SSc₂SeTe, sheet; PBE (remark: doubtful); CBM depth below vacuum: 4.58 eV
PtSe₄Sn, sheet; optB88-vdW; CBM depth below vacuum: 4.83 eV
ordered Zr₀.₅Ti₀.₅S₃, sheet; PBEsol (remark: doubtful); CBM depth below vacuum: 5.23 eV
BrIn₂Sb, sheet; RPBE; CBM depth below vacuum: 3.35 eV
GeS₄Sb₂, sheet; PBEsol (remark: doubtful); CBM depth below vacuum: 5.87 eV
I₂LaTe₂, sheet, on the lattice of HfTe2I2; PBEsol; CBM depth below vacuum: 4.90 eV
vanadium pentoxide, sheet, -0.75% biaxial strain in its plane; PBE; CBM depth below vacuum: 7.19 eV
LiSbSe₂, sheet, +1% biaxial strain in its plane; HSE06+D3(BJ) (remark: doubtful: the step to a band edge, which was taken from another method's bands, may not hold here); CBM depth below vacuum: 4.62 eV
tin disulfide, sheet, +1.5% biaxial strain in its plane; PBE; CBM depth below vacuum: 5.31 eV
BiSbSeTe₂, sheet; PBE; CBM depth below vacuum: 4.49 eV
mercuric chloride, sheet; PBE; CBM depth below vacuum: 5.26 eV
Cl₆CoIr, sheet, +2.25% biaxial strain in its plane; TPSS; CBM depth below vacuum: 5.45 eV